Task: estimate the HSE06 on r2SCAN geometries result for an O atom (bonded to 2 Ga and 1 Zn; 1.63 Å from the defect) at an O vacancy holding two H (charge +2; as one H on metal and a hydroxyl; the missing O was bonded to 3 Ga and 1 Zn; nearest metals Ga at 1.8 Å, Ga at 2.0 Å, Ga at 2.4 Å, Zn at 2.7 Å and Ga at 3.5 Å) in amorphous In-Ga-Zn oxide (In:Ga:Zn = 1:4:1) (remark: such values missed their lab check; a learned potential made the glass).
Answer: ¹⁷O C_Q 4.48 MHz

Q: What does LAK on r2SCAN geometries give for In2O3 (cubic, Ia-3) with 6.25% Se occupancy of the In sublattice (1.9×10²¹ cm⁻³) (uncharged dopants in a regular array, each next to 6 oxygen atoms, r2SCAN lattice as before doping, point symmetry 1 at the dopant, SOC ignored) (remark: the same calculation in HSE06 missed its lab check; another form is close in energy, and other methods may prefer it)?
A: The band-filling shift of the absorption edge for as many electrons in the rigid bands of the dopant-free host is 1.680 eV, the rigid-band electron optical effective mass of the undoped host at equal carrier density is 0.463 mₑ and the unscreened intraband plasma energy ħω_p of the dopant-free host with the Fermi level rigidly shifted to the same electron density is 2.39 eV.

Q: What does r2SCAN give for hexagonal Ru (P63/mmc) (under (10-11)[-12-10] shear, all other stress components relaxed) (remark: past the first instability in r2SCAN)?
A: The relative volume change at 14% shear strain is 1.2 %, the relative volume change at 17.5% shear strain is 1.9 %, the relative volume change at 18.8% shear strain is 2.2 %, the relative volume change at 21% shear strain is 2.6 % and the relative volume change at 24.5% shear strain is 3.1 %.

Q: What does r2SCAN+rVV10 give for the band of the rock of CH3 bonded to Al (the lower in wavenumber of 2 such; one mode per cell) at the reacting site after the step AlMe2(OiPr) → AlMe(OiPr)* + Me* on Mo(110) (clean) (cell area 1.1 nm²) (remark: not checked against measurements; the product may have lower forms)?
A: The per-cell infrared absorption intensity for light polarized normal to the surface is 0.1 km/mol.

Q: What does LDA give for Y/Al co-doped BaTiO3 perovskite (3 Y replacing Ba and 3 Al replacing Ti per 8 f.u.) (single quasirandom atomic arrangement, relaxed to σij = 0) (remark: not checked against measurements)?
A: The total energy minus the combined energy of 0.625 BaTiO3 and 0.375 YAlO3, each in the perovskite structure is 386.8 meV per formula unit.

Task: estimate the ωB97M-V//ωB97X-D3(BJ) result for the exchange reaction NiCl2(g) + Al(C2H5)3(g) → Ni(C2H5)Cl(g) + Al(C2H5)2Cl(g) (remark: not checked against measurements).
Answer: enthalpy change from reactants to products at 298 K -27.5 kJ/mol, Gibbs free energy of reaction at 100 °C and 1 bar -27.7 kJ/mol, Gibbs free energy of reaction at 200 °C and 1 bar -28.6 kJ/mol, Gibbs free energy of reaction at 300 °C and 1 bar -29.6 kJ/mol and Gibbs free energy of reaction at 400 °C and 1 bar -30.6 kJ/mol

Task: estimate the transition-state theory on r2SCAN+rVV10 result for an isolated W adatom on a pseudomorphic Ir monolayer on Cu(111) (remark: not checked against measurements; the search for paths was incomplete; the adatom is metastable, as it's lower once it enters or rearranges the surface; a saddle lies slightly off the traced path; the adatom is partly embedded, or the surface buckles under it; the added element's arrangement is assumed; the prefactor is assumed, and may be tenfold off).
Answer: Γex per path for adatom exchange with a surface atom at 25 °C 110 s⁻¹, Γex per path for adatom exchange with a surface atom at 100 °C 20000 s⁻¹, Γex per path for adatom exchange with a surface atom at 250 °C 8.1e+06 s⁻¹ and Γex per path for adatom exchange with a surface atom at 400 °C 2.4e+08 s⁻¹

Task: estimate the transition-state theory on RPBE//r2SCAN+rVV10 result for the reaction O-H* + AlMe3 → O-AlMe2* + CH4 (first ligand exchange) on Si(111), with one OH on each top Si atom (1.15 nm² supercell) (remark: r2SCAN+rVV10 missed its lab check on barriers).
Answer: decadic logarithm of the rate of passage over the barrier (s⁻¹ per empty site) starting from gas at 1 Torr and 300 °C -3.6 and decadic logarithm of the rate of passage over the barrier (s⁻¹ per empty site) starting from gas at 1 Torr and 400 °C -3.2

Q: What does r2SCAN give for an In atom (bonded to 6 O; 3.44 Å from the defect) at interstitial H (charge -1; as H on metal; nearest metals In at 1.9 Å, In at 2.0 Å, Zn at 2.7 Å, In at 3.2 Å and In at 3.4 Å) in amorphous ternary oxide containing indium and zinc in a mole ratio of 5 to 1 (remark: not checked against measurements; a learned potential made the glass; usually not the lowest form at this charge; without the cell's charged background, about 0.2 eV higher per unit of positive charge; with the core hole its sign may differ)?
A: The initial-state In 1s binding energy relative to the average for indium in the defect-free film is -0.17 eV and the In 1s binding energy shift without final-state effects, relative to the same atom in the absence of the defect is -0.06 eV.

Q: What does r2SCAN+rVV10 give for 4H-SiC(000-1) with one H per top C atom, after an uptake of 6.1 H nm⁻² (0.98 nm² surface cell) (remark: a rebuilt layer, which a real surface needn't reach; from a provisional projection; on the hexagonally stacked one of this polytype's two terraces)?
A: The ⟨ICOHP⟩ of intact Si–C back bonds before modification (lifted surface Si bearing 3 added H) is -7.27 eV and the post-modification average ICOHP of the intact back-bonds to C from a raised surface Si coordinated to 3 added H is -6.70 eV.

Task: estimate the r2SCAN result for C replacing Si near the SiO2/4H-SiC interfaces on both polar faces (model 3) (depth 1.7 Å in a-SiO2 from interface 1 with the Si face (0001) of 4H-SiC, site with 4 O neighbours) (remark: one site in one model; shallow levels aren't counted).
Answer: lowest-energy charge state throughout the 4H-SiC gap 0.00 e

Q: What does rev-vdW-DF2 on r2SCAN+rVV10 geometries give for one He atom in silicon-rich hydrogenated amorphous silicon nitride (SiN:H) with 13% H (modelled as Si52N56H16) (remark: not checked against measurements; the glass is a bond-switching model)?
A: The median permeation activation energy EP (5 cells, maximum along the most favorable pathway through the glass, measured from the free gas) is 1.30 eV and the median diffusion barrier over 5 cells (highest point on the lowest-barrier path through the glass, relative to the lowest-energy site) is 1.24 eV.